DFT results

| crystal | space group | system | functional | lowest optical-branch frequency at the BZ center (negative for an imaginary mode) [1/cm] |
|---|---|---|---|---|
| Cd₃SeC₃ | P-6m2 | - | HISS | -478.1 |
| PtRu₂Nb | P4/mmm | shear strain of +2.25% between the [100] and [001] directions | PET-OMat-S (machine-learned potential) | 117.4 |